Computed values

Compound	Space group	Case	Functional	Remark	Result
Ta$_2$PbO$_6$	Pmma	-	r2SCAN	-	formation enthalpy -2.75 eV atom⁻¹
Sc$_4$AsTeSe$_3$	P1	P1-type ordering	MS1	doubtful: it includes the strain energy of another functional's geometry	total energy with respect to the Cm-ordered phase -6.075 meV atom⁻¹